Relaxed structures from a DFT study of these cases:
- a 2-atom Sb cluster on W(110), with half a layer of O in threefold hollows (2×1)
- a single Sb adatom on W(110), with half a layer of O in threefold hollows (2×1)
- a 3-atom Sb cluster on W(110), with half a layer of O in threefold hollows (2×1)
- a 4-atom Sb cluster on W(110), with half a layer of O in threefold hollows (2×1)
- a 5-atom Sb cluster on W(110), with half a layer of O in threefold hollows (2×1)
- a 6-atom Sb cluster on W(110), with half a layer of O in threefold hollows (2×1)

They can include metastable forms and reference structures, such as a clean host or a free molecule. Learned potentials proposed many of the starting structures, and made any amorphous part.

A slab (O8SbW64), relaxed in r2SCAN+rVV10 with the first 32 atoms held:
73
Lattice="10.9511 0 0 -3.6504 10.3248 0 0 0 26.4" pbc="T T F"
W 0.913 1.291 2
W 3.65 1.291 2
W 6.388 1.291 2
W 9.126 1.291 2
W 0 3.872 2
W 2.738 3.872 2
W 5.476 3.872 2
W 8.213 3.872 2
W -0.913 6.453 2
W 1.825 6.453 2
W 4.563 6.453 2
W 7.301 6.453 2
W -1.825 9.034 2
W 0.913 9.034 2
W 3.65 9.034 2
W 6.388 9.034 2
W 0 0 4.235
W 2.738 0 4.235
W 5.476 0 4.235
W 8.213 0 4.235
W -0.913 2.581 4.235
W 1.825 2.581 4.235
W 4.563 2.581 4.235
W 7.301 2.581 4.235
W -1.825 5.162 4.235
W 0.913 5.162 4.235
W 3.65 5.162 4.235
W 6.388 5.162 4.235
W -2.738 7.744 4.235
W 0 7.744 4.235
W 2.738 7.744 4.235
W 5.476 7.744 4.235
W 2.726 3.883 6.446
W 1.799 6.449 6.432
W 0.919 1.315 6.479
W 3.636 1.305 6.453
W 6.384 1.295 6.495
W 9.11 1.294 6.469
W -0.01 3.88 6.491
W 5.47 3.877 6.498
W 8.198 3.881 6.464
W -0.936 6.465 6.501
W 4.548 6.455 6.477
W 7.277 6.464 6.483
W 0.898 9.044 6.452
W 3.65 9.037 6.5
W 6.375 9.043 6.49
W -1.841 9.052 6.518
W 5.397 0.092 8.644
W 3.549 5.246 8.627
W 2.626 7.796 8.631
W 10.881 0.117 8.691
W 7.334 2.54 8.72
W 1.851 2.563 8.693
W 4.484 2.653 8.66
W 9.96 2.659 8.662
W 0.927 5.134 8.698
W 6.407 5.133 8.726
W 9.028 5.26 8.674
W 0.021 7.714 8.694
W 5.436 7.684 8.75
W -0.883 10.309 8.71
W 8.128 7.833 8.766
W 4.612 10.29 8.769
O 0.423 3.493 9.844
O 5.907 3.469 9.848
O 6.821 0.91 9.867
O 1.451 0.971 9.886
O 4.965 5.995 9.873
O -0.482 6.066 9.853
O 3.891 8.598 9.87
O -1.28 8.662 9.881
Sb 6.652 8.965 10.909

A slab (O8SbW64), relaxed in RPBE with the first 32 atoms held:
73
Lattice="10.9511 0 0 -3.6504 10.3248 0 0 0 26.4" pbc="T T F"
W 0.913 1.291 2
W 3.65 1.291 2
W 6.388 1.291 2
W 9.126 1.291 2
W 0 3.872 2
W 2.738 3.872 2
W 5.476 3.872 2
W 8.213 3.872 2
W -0.913 6.453 2
W 1.825 6.453 2
W 4.563 6.453 2
W 7.301 6.453 2
W -1.825 9.034 2
W 0.913 9.034 2
W 3.65 9.034 2
W 6.388 9.034 2
W 0 0 4.235
W 2.738 0 4.235
W 5.476 0 4.235
W 8.213 0 4.235
W -0.913 2.581 4.235
W 1.825 2.581 4.235
W 4.563 2.581 4.235
W 7.301 2.581 4.235
W -1.825 5.162 4.235
W 0.913 5.162 4.235
W 3.65 5.162 4.235
W 6.388 5.162 4.235
W -2.738 7.744 4.235
W 0 7.744 4.235
W 2.738 7.744 4.235
W 5.476 7.744 4.235
W 0.916 1.311 6.527
W 3.634 1.306 6.497
W 6.384 1.295 6.543
W 9.109 1.295 6.517
W -0.011 3.879 6.538
W 2.724 3.885 6.488
W 5.469 3.878 6.546
W 8.196 3.882 6.509
W 1.798 6.452 6.476
W 4.548 6.457 6.525
W 7.276 6.466 6.531
W 0.896 9.046 6.495
W 3.65 9.037 6.549
W 6.374 9.043 6.538
W -0.938 6.465 6.551
W -1.842 9.05 6.57
W 5.392 0.099 8.726
W 4.478 2.66 8.743
W 9.954 2.665 8.745
W 3.545 5.252 8.71
W 2.62 7.805 8.715
W 10.878 0.113 8.786
W 7.322 2.549 8.806
W 1.838 2.568 8.776
W 0.915 5.143 8.783
W 6.394 5.143 8.815
W 9.023 5.262 8.76
W 0.009 7.724 8.78
W 5.429 7.695 8.843
W -0.894 10.317 8.797
W 8.121 7.839 8.863
W 4.598 10.297 8.861
O 6.816 0.916 9.995
O 1.457 0.984 10.017
O 0.421 3.5 9.968
O 5.9 3.475 9.976
O 4.955 5.999 10.003
O -0.484 6.071 9.98
O 3.876 8.594 10.004
O -1.276 8.673 10.016
Sb 6.644 8.983 11.061

A slab (O8SbW64), relaxed in PBEsol with the first 32 atoms held:
73
Lattice="10.9511 0 0 -3.6504 10.3248 0 0 0 26.4" pbc="T T F"
W 0.913 1.291 2
W 3.65 1.291 2
W 6.388 1.291 2
W 9.126 1.291 2
W 0 3.872 2
W 2.738 3.872 2
W 5.476 3.872 2
W 8.213 3.872 2
W -0.913 6.453 2
W 1.825 6.453 2
W 4.563 6.453 2
W 7.301 6.453 2
W -1.825 9.034 2
W 0.913 9.034 2
W 3.65 9.034 2
W 6.388 9.034 2
W 0 0 4.235
W 2.738 0 4.235
W 5.476 0 4.235
W 8.213 0 4.235
W -0.913 2.581 4.235
W 1.825 2.581 4.235
W 4.563 2.581 4.235
W 7.301 2.581 4.235
W -1.825 5.162 4.235
W 0.913 5.162 4.235
W 3.65 5.162 4.235
W 6.388 5.162 4.235
W -2.738 7.744 4.235
W 0 7.744 4.235
W 2.738 7.744 4.235
W 5.476 7.744 4.235
W 3.635 1.306 6.443
W 2.725 3.885 6.436
W 1.798 6.452 6.423
W 0.896 9.046 6.441
W 0.916 1.317 6.463
W 6.382 1.297 6.481
W 9.109 1.296 6.459
W -0.013 3.881 6.478
W 5.468 3.878 6.484
W 8.197 3.883 6.454
W -0.939 6.467 6.488
W 4.545 6.455 6.462
W 7.275 6.465 6.471
W 3.648 9.038 6.488
W 6.374 9.044 6.477
W -1.842 9.054 6.503
W 5.396 0.102 8.622
W 4.483 2.662 8.638
W 9.959 2.669 8.642
W 3.55 5.255 8.607
W 2.624 7.806 8.615
W 10.882 0.125 8.665
W 7.323 2.545 8.694
W 1.838 2.567 8.666
W 0.917 5.14 8.671
W 6.397 5.139 8.701
W 9.029 5.268 8.653
W 0.009 7.72 8.67
W 5.426 7.689 8.719
W 8.128 7.84 8.738
W -0.895 10.313 8.685
W 4.6 10.295 8.744
O 6.824 0.913 9.846
O 0.429 3.499 9.823
O 5.909 3.475 9.828
O -0.475 6.069 9.833
O 1.45 0.973 9.865
O 4.97 6.002 9.855
O 3.906 8.601 9.851
O -1.287 8.666 9.863
Sb 6.651 8.967 10.873

A slab (O8Sb2W64), relaxed in r2SCAN+rVV10 with the first 32 atoms held:
74
Lattice="10.9511 0 0 -3.6504 10.3248 0 0 0 26.4" pbc="T T F"
W 0.913 1.291 2
W 3.65 1.291 2
W 6.388 1.291 2
W 9.126 1.291 2
W 0 3.872 2
W 2.738 3.872 2
W 5.476 3.872 2
W 8.213 3.872 2
W -0.913 6.453 2
W 1.825 6.453 2
W 4.563 6.453 2
W 7.301 6.453 2
W -1.825 9.034 2
W 0.913 9.034 2
W 3.65 9.034 2
W 6.388 9.034 2
W 0 0 4.235
W 2.738 0 4.235
W 5.476 0 4.235
W 8.213 0 4.235
W -0.913 2.581 4.235
W 1.825 2.581 4.235
W 4.563 2.581 4.235
W 7.301 2.581 4.235
W -1.825 5.162 4.235
W 0.913 5.162 4.235
W 3.65 5.162 4.235
W 6.388 5.162 4.235
W -2.738 7.744 4.235
W 0 7.744 4.235
W 2.738 7.744 4.235
W 5.476 7.744 4.235
W 3.632 1.287 6.427
W 2.718 3.868 6.425
W 1.811 6.467 6.444
W 0.897 9.046 6.443
W 0.892 1.297 6.501
W 6.372 1.292 6.482
W 9.101 1.302 6.485
W -0.017 3.883 6.508
W 5.461 3.869 6.47
W 8.191 3.882 6.499
W -0.918 6.472 6.508
W 4.561 6.457 6.489
W 7.293 6.459 6.491
W -1.829 9.045 6.495
W 3.645 9.041 6.495
W 6.377 9.042 6.473
W 5.393 0.085 8.633
W 4.468 2.659 8.611
W 3.547 5.233 8.619
W 2.657 7.84 8.644
W 10.869 0.079 8.683
W 1.865 2.543 8.679
W 0.953 5.133 8.68
W 0.029 7.719 8.691
W 5.494 7.741 8.728
W 8.128 7.819 8.722
W -0.886 10.289 8.691
W 4.592 10.317 8.736
W 7.281 2.559 8.774
W 9.967 2.682 8.764
W 6.34 5.134 8.754
W 9.052 5.242 8.764
O 1.349 0.9 9.847
O 4.818 6.106 9.841
O 6.782 0.835 9.879
O 5.756 3.448 9.885
O 0.597 3.503 9.872
O -0.292 6.113 9.884
O -1.327 8.69 9.872
O 4.065 8.66 9.854
Sb 7.632 6.131 11.026
Sb 8.693 3.42 11.082

A slab (O8Sb2W64), relaxed in r2SCAN+rVV10 with the first 32 atoms held:
74
Lattice="10.9511 0 0 -3.6504 10.3248 0 0 0 26.4" pbc="T T F"
W 0.913 1.291 2
W 3.65 1.291 2
W 6.388 1.291 2
W 9.126 1.291 2
W 0 3.872 2
W 2.738 3.872 2
W 5.476 3.872 2
W 8.213 3.872 2
W -0.913 6.453 2
W 1.825 6.453 2
W 4.563 6.453 2
W 7.301 6.453 2
W -1.825 9.034 2
W 0.913 9.034 2
W 3.65 9.034 2
W 6.388 9.034 2
W 0 0 4.235
W 2.738 0 4.235
W 5.476 0 4.235
W 8.213 0 4.235
W -0.913 2.581 4.235
W 1.825 2.581 4.235
W 4.563 2.581 4.235
W 7.301 2.581 4.235
W -1.825 5.162 4.235
W 0.913 5.162 4.235
W 3.65 5.162 4.235
W 6.388 5.162 4.235
W -2.738 7.744 4.235
W 0 7.744 4.235
W 2.738 7.744 4.235
W 5.476 7.744 4.235
W 3.636 1.305 6.444
W 2.722 3.884 6.443
W 1.807 6.449 6.427
W 0.893 9.031 6.426
W 0.907 1.309 6.508
W 6.386 1.294 6.489
W 9.118 1.297 6.492
W -0.005 3.881 6.496
W 5.47 3.879 6.494
W 8.202 3.88 6.473
W -0.933 6.459 6.501
W 4.547 6.455 6.481
W 7.276 6.465 6.484
W -1.842 9.045 6.508
W 3.635 9.031 6.47
W 6.367 9.044 6.499
W 5.373 0.072 8.619
W 4.482 2.676 8.644
W 3.567 5.249 8.633
W 2.643 7.821 8.612
W 1.855 2.556 8.691
W 7.319 2.578 8.727
W 9.954 2.655 8.723
W 0.939 5.126 8.691
W 6.417 5.154 8.735
W 9.043 5.242 8.683
W 0.039 7.706 8.68
W -0.872 10.296 8.681
W 10.875 0.08 8.765
W 5.457 7.72 8.773
W 8.142 7.842 8.764
W 4.516 10.296 8.755
O 6.648 0.945 9.84
O -0.475 6.062 9.848
O 1.534 0.952 9.885
O 0.496 3.527 9.872
O 5.889 3.497 9.853
O 4.957 5.996 9.878
O 3.932 8.611 9.886
O -1.227 8.667 9.872
Sb 9.461 0.956 11.033
Sb 6.872 8.577 11.084

A slab (O8Sb2W64), relaxed in RPBE with the first 32 atoms held:
74
Lattice="10.9511 0 0 -3.6504 10.3248 0 0 0 26.4" pbc="T T F"
W 0.913 1.291 2
W 3.65 1.291 2
W 6.388 1.291 2
W 9.126 1.291 2
W 0 3.872 2
W 2.738 3.872 2
W 5.476 3.872 2
W 8.213 3.872 2
W -0.913 6.453 2
W 1.825 6.453 2
W 4.563 6.453 2
W 7.301 6.453 2
W -1.825 9.034 2
W 0.913 9.034 2
W 3.65 9.034 2
W 6.388 9.034 2
W 0 0 4.235
W 2.738 0 4.235
W 5.476 0 4.235
W 8.213 0 4.235
W -0.913 2.581 4.235
W 1.825 2.581 4.235
W 4.563 2.581 4.235
W 7.301 2.581 4.235
W -1.825 5.162 4.235
W 0.913 5.162 4.235
W 3.65 5.162 4.235
W 6.388 5.162 4.235
W -2.738 7.744 4.235
W 0 7.744 4.235
W 2.738 7.744 4.235
W 5.476 7.744 4.235
W 0.89 1.296 6.549
W 3.63 1.29 6.469
W 6.373 1.297 6.53
W 9.1 1.304 6.532
W 2.715 3.871 6.467
W 5.462 3.872 6.518
W 8.192 3.884 6.55
W 1.808 6.469 6.485
W 4.561 6.457 6.535
W 7.293 6.46 6.54
W -1.831 9.042 6.543
W 0.895 9.048 6.483
W 3.645 9.043 6.541
W 6.376 9.043 6.52
W -0.019 3.881 6.558
W -0.921 6.467 6.559
W 5.388 0.092 8.714
W 4.463 2.667 8.691
W 3.543 5.242 8.7
W 2.651 7.847 8.722
W 8.229 -0.001 8.824
W 10.863 0.08 8.769
W 1.853 2.552 8.762
W 0.942 5.14 8.766
W 0.018 7.723 8.775
W 5.484 7.746 8.816
W 8.123 7.814 8.815
W -0.899 10.293 8.774
W 7.274 2.566 8.871
W 9.96 2.68 8.86
W 6.336 5.141 8.851
W 9.045 5.239 8.87
O 6.767 0.834 10.009
O 1.349 0.905 9.971
O 5.745 3.443 10.016
O 0.608 3.515 10.004
O -0.28 6.129 10.018
O 4.81 6.103 9.97
O -1.322 8.699 10
O 4.061 8.661 9.979
Sb 8.704 3.39 11.245
Sb 7.632 6.123 11.186

A slab (O8Sb2W64), relaxed in PBEsol with the first 32 atoms held:
74
Lattice="10.9511 0 0 -3.6504 10.3248 0 0 0 26.4" pbc="T T F"
W 0.913 1.291 2
W 3.65 1.291 2
W 6.388 1.291 2
W 9.126 1.291 2
W 0 3.872 2
W 2.738 3.872 2
W 5.476 3.872 2
W 8.213 3.872 2
W -0.913 6.453 2
W 1.825 6.453 2
W 4.563 6.453 2
W 7.301 6.453 2
W -1.825 9.034 2
W 0.913 9.034 2
W 3.65 9.034 2
W 6.388 9.034 2
W 0 0 4.235
W 2.738 0 4.235
W 5.476 0 4.235
W 8.213 0 4.235
W -0.913 2.581 4.235
W 1.825 2.581 4.235
W 4.563 2.581 4.235
W 7.301 2.581 4.235
W -1.825 5.162 4.235
W 0.913 5.162 4.235
W 3.65 5.162 4.235
W 6.388 5.162 4.235
W -2.738 7.744 4.235
W 0 7.744 4.235
W 2.738 7.744 4.235
W 5.476 7.744 4.235
W 3.632 1.291 6.42
W 2.718 3.871 6.418
W 1.81 6.47 6.434
W 0.896 9.049 6.433
W 0.89 1.298 6.487
W 6.371 1.294 6.469
W 9.1 1.304 6.472
W -0.018 3.884 6.492
W 5.46 3.871 6.457
W 8.191 3.883 6.486
W -0.92 6.472 6.491
W 4.56 6.458 6.477
W 7.293 6.462 6.48
W -1.831 9.046 6.479
W 3.644 9.043 6.481
W 6.377 9.046 6.463
W 5.393 0.095 8.614
W 4.468 2.67 8.593
W 3.547 5.244 8.603
W 2.654 7.849 8.621
W 10.87 0.087 8.663
W 1.856 2.548 8.656
W 7.272 2.561 8.747
W 9.974 2.683 8.733
W 0.944 5.136 8.657
W 6.33 5.136 8.725
W 9.06 5.247 8.738
W 0.015 7.719 8.664
W 5.484 7.743 8.705
W 8.128 7.826 8.7
W -0.897 10.291 8.664
W 4.581 10.318 8.71
O 1.36 0.9 9.827
O 4.839 6.103 9.825
O 4.066 8.66 9.832
O 6.79 0.841 9.861
O 0.592 3.503 9.853
O 5.775 3.451 9.868
O -0.299 6.114 9.864
O -1.323 8.692 9.852
Sb 8.695 3.426 11.036
Sb 7.627 6.142 10.982

A slab (O8Sb3W64), relaxed in r2SCAN+rVV10 with the first 32 atoms held:
75
Lattice="10.9511 0 0 -3.6504 10.3248 0 0 0 26.4" pbc="T T F"
W 0.913 1.291 2
W 3.65 1.291 2
W 6.388 1.291 2
W 9.126 1.291 2
W 0 3.872 2
W 2.738 3.872 2
W 5.476 3.872 2
W 8.213 3.872 2
W -0.913 6.453 2
W 1.825 6.453 2
W 4.563 6.453 2
W 7.301 6.453 2
W -1.825 9.034 2
W 0.913 9.034 2
W 3.65 9.034 2
W 6.388 9.034 2
W 0 0 4.235
W 2.738 0 4.235
W 5.476 0 4.235
W 8.213 0 4.235
W -0.913 2.581 4.235
W 1.825 2.581 4.235
W 4.563 2.581 4.235
W 7.301 2.581 4.235
W -1.825 5.162 4.235
W 0.913 5.162 4.235
W 3.65 5.162 4.235
W 6.388 5.162 4.235
W -2.738 7.744 4.235
W 0 7.744 4.235
W 2.738 7.744 4.235
W 5.476 7.744 4.235
W 3.64 1.289 6.418
W 2.717 3.873 6.417
W 1.809 6.464 6.435
W 0.899 9.033 6.422
W 0.897 1.306 6.5
W 6.377 1.286 6.474
W 9.11 1.302 6.507
W -0.015 3.888 6.509
W 5.466 3.868 6.469
W 8.201 3.877 6.507
W -0.926 6.466 6.516
W 4.564 6.457 6.49
W 7.293 6.461 6.494
W 3.64 9.039 6.482
W 6.372 9.042 6.49
W -1.83 9.052 6.485
W 5.406 0.072 8.619
W 4.474 2.667 8.598
W 3.549 5.231 8.614
W 2.67 7.844 8.618
W 1.871 2.552 8.662
W 0.946 5.13 8.672
W 0.039 7.713 8.688
W 8.16 7.853 8.713
W -0.859 10.292 8.656
W 10.905 0.084 8.757
W 7.266 2.563 8.771
W 9.959 2.669 8.799
W 6.347 5.133 8.75
W 9.048 5.237 8.794
W 5.513 7.734 8.76
W 4.566 10.295 8.783
O 1.527 0.934 9.855
O 6.691 0.857 9.885
O 0.625 3.522 9.879
O 5.746 3.475 9.876
O -0.32 6.101 9.885
O 4.802 6.054 9.85
O 4.043 8.579 9.887
O -1.279 8.698 9.876
Sb 7.546 6.377 10.956
Sb 9.684 0.685 11.108
Sb 8.586 3.357 11.127

A slab (O8Sb3W64), relaxed in r2SCAN+rVV10 with the first 32 atoms held:
75
Lattice="10.9511 0 0 -3.6504 10.3248 0 0 0 26.4" pbc="T T F"
W 0.913 1.291 2
W 3.65 1.291 2
W 6.388 1.291 2
W 9.126 1.291 2
W 0 3.872 2
W 2.738 3.872 2
W 5.476 3.872 2
W 8.213 3.872 2
W -0.913 6.453 2
W 1.825 6.453 2
W 4.563 6.453 2
W 7.301 6.453 2
W -1.825 9.034 2
W 0.913 9.034 2
W 3.65 9.034 2
W 6.388 9.034 2
W 0 0 4.235
W 2.738 0 4.235
W 5.476 0 4.235
W 8.213 0 4.235
W -0.913 2.581 4.235
W 1.825 2.581 4.235
W 4.563 2.581 4.235
W 7.301 2.581 4.235
W -1.825 5.162 4.235
W 0.913 5.162 4.235
W 3.65 5.162 4.235
W 6.388 5.162 4.235
W -2.738 7.744 4.235
W 0 7.744 4.235
W 2.738 7.744 4.235
W 5.476 7.744 4.235
W 2.726 3.881 6.443
W 1.804 6.449 6.429
W 0.895 9.045 6.446
W 0.917 1.311 6.482
W 3.634 1.307 6.452
W 6.383 1.298 6.494
W 9.118 1.297 6.467
W -0.012 3.88 6.495
W 5.471 3.88 6.496
W 8.196 3.886 6.468
W -0.942 6.468 6.509
W 4.55 6.455 6.48
W 7.279 6.473 6.49
W 3.648 9.037 6.488
W 6.381 9.041 6.493
W -1.836 9.053 6.524
W 5.384 0.094 8.639
W 3.55 5.24 8.63
W 2.62 7.808 8.627
W 10.867 0.097 8.708
W 1.847 2.541 8.695
W 7.327 2.563 8.718
W 4.479 2.654 8.662
W 9.95 2.661 8.669
W 0.943 5.123 8.69
W 6.394 5.141 8.725
W 9.031 5.253 8.68
W 0.031 7.708 8.677
W -0.896 10.294 8.705
W 4.577 10.322 8.723
W 5.436 7.697 8.761
W 8.093 7.804 8.807
O 0.43 3.485 9.844
O 3.915 8.658 9.841
O 6.807 0.919 9.853
O 1.442 0.96 9.894
O 5.894 3.48 9.854
O -0.417 6.043 9.856
O 4.95 6.003 9.881
O -1.181 8.647 9.974
Sb 6.535 9.007 11.018
Sb -2.02 7.345 11.776
Sb -2.989 9.255 13.396

A slab (O8Sb3W64), relaxed in r2SCAN+rVV10 with the first 32 atoms held:
75
Lattice="10.9511 0 0 -3.6504 10.3248 0 0 0 26.4" pbc="T T F"
W 0.913 1.291 2
W 3.65 1.291 2
W 6.388 1.291 2
W 9.126 1.291 2
W 0 3.872 2
W 2.738 3.872 2
W 5.476 3.872 2
W 8.213 3.872 2
W -0.913 6.453 2
W 1.825 6.453 2
W 4.563 6.453 2
W 7.301 6.453 2
W -1.825 9.034 2
W 0.913 9.034 2
W 3.65 9.034 2
W 6.388 9.034 2
W 0 0 4.235
W 2.738 0 4.235
W 5.476 0 4.235
W 8.213 0 4.235
W -0.913 2.581 4.235
W 1.825 2.581 4.235
W 4.563 2.581 4.235
W 7.301 2.581 4.235
W -1.825 5.162 4.235
W 0.913 5.162 4.235
W 3.65 5.162 4.235
W 6.388 5.162 4.235
W -2.738 7.744 4.235
W 0 7.744 4.235
W 2.738 7.744 4.235
W 5.476 7.744 4.235
W 2.727 3.882 6.444
W 1.804 6.45 6.429
W 0.895 9.045 6.447
W 0.918 1.311 6.482
W 3.634 1.307 6.453
W 6.383 1.298 6.494
W 9.118 1.298 6.466
W -0.012 3.88 6.495
W 5.471 3.88 6.496
W 8.196 3.886 6.468
W -0.941 6.468 6.508
W 4.551 6.456 6.482
W 7.279 6.474 6.489
W 3.647 9.037 6.488
W 6.381 9.042 6.491
W -1.837 9.053 6.523
W 5.384 0.094 8.64
W 3.551 5.241 8.633
W 2.621 7.809 8.628
W 10.866 0.099 8.704
W 1.847 2.542 8.695
W 7.327 2.563 8.717
W 4.479 2.655 8.662
W 9.95 2.661 8.669
W 0.942 5.123 8.691
W 6.394 5.139 8.725
W 9.03 5.254 8.678
W 0.033 7.707 8.676
W -0.898 10.297 8.707
W 4.579 10.323 8.722
W 5.437 7.697 8.761
W 8.091 7.804 8.803
O 0.43 3.486 9.842
O 3.918 8.658 9.842
O 6.807 0.918 9.854
O 1.439 0.962 9.894
O 5.896 3.481 9.854
O -0.421 6.044 9.855
O 4.955 6.006 9.883
O -1.181 8.643 9.978
Sb 6.531 9.018 11.026
Sb -1.998 7.397 11.768
Sb -2.906 9.384 13.336

A slab (O8Sb3W64), relaxed in RPBE with the first 32 atoms held:
75
Lattice="10.9511 0 0 -3.6504 10.3248 0 0 0 26.4" pbc="T T F"
W 0.913 1.291 2
W 3.65 1.291 2
W 6.388 1.291 2
W 9.126 1.291 2
W 0 3.872 2
W 2.738 3.872 2
W 5.476 3.872 2
W 8.213 3.872 2
W -0.913 6.453 2
W 1.825 6.453 2
W 4.563 6.453 2
W 7.301 6.453 2
W -1.825 9.034 2
W 0.913 9.034 2
W 3.65 9.034 2
W 6.388 9.034 2
W 0 0 4.235
W 2.738 0 4.235
W 5.476 0 4.235
W 8.213 0 4.235
W -0.913 2.581 4.235
W 1.825 2.581 4.235
W 4.563 2.581 4.235
W 7.301 2.581 4.235
W -1.825 5.162 4.235
W 0.913 5.162 4.235
W 3.65 5.162 4.235
W 6.388 5.162 4.235
W -2.738 7.744 4.235
W 0 7.744 4.235
W 2.738 7.744 4.235
W 5.476 7.744 4.235
W 0.89 1.302 6.549
W 3.633 1.291 6.459
W 6.375 1.289 6.523
W 2.71 3.875 6.46
W 5.464 3.87 6.518
W 1.803 6.465 6.476
W 4.56 6.458 6.538
W 7.289 6.461 6.546
W -1.837 9.048 6.533
W 0.892 9.035 6.464
W 3.638 9.042 6.531
W 6.367 9.042 6.543
W 9.105 1.303 6.563
W -0.023 3.884 6.561
W 8.197 3.878 6.564
W -0.931 6.463 6.567
W 5.392 0.078 8.698
W 1.852 2.558 8.745
W 4.462 2.671 8.677
W 3.537 5.238 8.694
W 2.658 7.847 8.696
W -0.88 10.297 8.738
W 0.927 5.136 8.758
W 6.33 5.138 8.849
W 0.022 7.718 8.773
W 8.146 7.851 8.809
W 10.891 0.088 8.856
W 7.251 2.566 8.873
W 9.949 2.671 8.909
W 9.035 5.24 8.898
W 5.492 7.738 8.857
W 4.55 10.3 8.887
O 6.667 0.845 10.021
O 1.527 0.945 9.984
O 0.631 3.536 10.014
O 5.724 3.463 10.009
O 4.777 6.04 9.989
O -0.317 6.114 10.019
O 4.016 8.573 10.022
O -1.276 8.708 10.004
Sb 7.534 6.391 11.107
Sb 9.692 0.657 11.274
Sb 8.571 3.348 11.285

A slab (O8Sb3W64), relaxed in PBEsol with the first 32 atoms held:
75
Lattice="10.9511 0 0 -3.6504 10.3248 0 0 0 26.4" pbc="T T F"
W 0.913 1.291 2
W 3.65 1.291 2
W 6.388 1.291 2
W 9.126 1.291 2
W 0 3.872 2
W 2.738 3.872 2
W 5.476 3.872 2
W 8.213 3.872 2
W -0.913 6.453 2
W 1.825 6.453 2
W 4.563 6.453 2
W 7.301 6.453 2
W -1.825 9.034 2
W 0.913 9.034 2
W 3.65 9.034 2
W 6.388 9.034 2
W 0 0 4.235
W 2.738 0 4.235
W 5.476 0 4.235
W 8.213 0 4.235
W -0.913 2.581 4.235
W 1.825 2.581 4.235
W 4.563 2.581 4.235
W 7.301 2.581 4.235
W -1.825 5.162 4.235
W 0.913 5.162 4.235
W 3.65 5.162 4.235
W 6.388 5.162 4.235
W -2.738 7.744 4.235
W 0 7.744 4.235
W 2.738 7.744 4.235
W 5.476 7.744 4.235
W 3.638 1.291 6.408
W 2.716 3.876 6.409
W 1.808 6.466 6.425
W 0.897 9.035 6.414
W 0.895 1.306 6.482
W 6.375 1.287 6.461
W 9.108 1.302 6.493
W -0.018 3.888 6.492
W 5.464 3.869 6.455
W 8.2 3.878 6.494
W -0.928 6.467 6.5
W 4.562 6.458 6.478
W 7.291 6.462 6.482
W 3.638 9.039 6.469
W 6.369 9.043 6.478
W -1.832 9.052 6.469
W 5.402 0.081 8.599
W 1.86 2.553 8.637
W 4.472 2.674 8.578
W 0.933 5.131 8.647
W 3.546 5.239 8.595
W 2.668 7.85 8.597
W -0.872 10.293 8.631
W 10.908 0.088 8.727
W 7.257 2.562 8.743
W 6.337 5.132 8.722
W 0.027 7.713 8.662
W 5.504 7.735 8.739
W 8.16 7.858 8.687
W 9.966 2.671 8.769
W 9.052 5.241 8.767
W 4.553 10.295 8.756
O 1.52 0.932 9.833
O 4.818 6.05 9.83
O 6.702 0.856 9.869
O 0.619 3.521 9.857
O 5.759 3.47 9.857
O -0.325 6.1 9.865
O 4.046 8.582 9.87
O -1.278 8.694 9.854
Sb 7.544 6.376 10.921
Sb 9.675 0.709 11.061
Sb 8.578 3.386 11.079

A slab (O8Sb3W64), relaxed in RPBE with the first 32 atoms held:
75
Lattice="10.9511 0 0 -3.6504 10.3248 0 0 0 26.4" pbc="T T F"
W 0.913 1.291 2
W 3.65 1.291 2
W 6.388 1.291 2
W 9.126 1.291 2
W 0 3.872 2
W 2.738 3.872 2
W 5.476 3.872 2
W 8.213 3.872 2
W -0.913 6.453 2
W 1.825 6.453 2
W 4.563 6.453 2
W 7.301 6.453 2
W -1.825 9.034 2
W 0.913 9.034 2
W 3.65 9.034 2
W 6.388 9.034 2
W 0 0 4.235
W 2.738 0 4.235
W 5.476 0 4.235
W 8.213 0 4.235
W -0.913 2.581 4.235
W 1.825 2.581 4.235
W 4.563 2.581 4.235
W 7.301 2.581 4.235
W -1.825 5.162 4.235
W 0.913 5.162 4.235
W 3.65 5.162 4.235
W 6.388 5.162 4.235
W -2.738 7.744 4.235
W 0 7.744 4.235
W 2.738 7.744 4.235
W 5.476 7.744 4.235
W 0.903 1.301 6.542
W 3.628 1.302 6.484
W 6.384 1.298 6.535
W 9.116 1.298 6.515
W -0.019 3.886 6.55
W 2.719 3.883 6.48
W 5.465 3.878 6.536
W 8.193 3.886 6.523
W -0.924 6.467 6.546
W 1.806 6.459 6.475
W 4.555 6.452 6.526
W 3.651 9.037 6.537
W 6.379 9.037 6.538
W 0.896 9.053 6.484
W 7.284 6.46 6.552
W -1.841 9.043 6.567
W 5.374 0.092 8.716
W 4.464 2.669 8.714
W 3.56 5.26 8.706
W 2.634 7.818 8.702
W 10.851 0.09 8.812
W 1.835 2.563 8.772
W 7.302 2.556 8.802
W 9.951 2.66 8.764
W 0.925 5.148 8.775
W 9.027 5.237 8.848
W 0.022 7.726 8.758
W -0.896 10.315 8.78
W 4.557 10.315 8.801
W 6.394 5.146 8.876
W 5.448 7.706 8.852
W 8.131 7.825 8.872
O 6.797 0.901 9.968
O 1.439 0.972 10.002
O 5.836 3.388 9.998
O 0.438 3.496 9.974
O 4.919 6.017 10.025
O -0.355 6.125 10.005
O -1.263 8.691 9.998
O 3.941 8.659 9.969
Sb 6.688 8.895 11.177
Sb 7.987 4.926 11.465
Sb 7.896 7.195 13.03
